Simulation summary

At the DFT-r2SCAN level, Ca1 Pb7 Se8 [P4/mmm, no. 123] (far pair) shows a minimum Ca–Ca separation of 6.156 Å.
According to DFT-r2SCAN, Ca2 Mg25 Ru9 Sc18 [Pm, no. 6] (far pair) has a minimum Ca–Ca separation of 5.558 Å.
At the DFT-r2SCAN level, Al2 Ca1 Hf5 N2 [P-1, no. 2] (far pair) shows a minimum Ca–Ca separation of 4.742 Å.